single Sb adatom on clean TiN(100), unreacted adsorbed state by RPBE (remark: the same calculation in r2SCAN+rVV10 missed its lab check) → adatom binding energy Eb, free-atom reference (positive = bound) 1.85 eV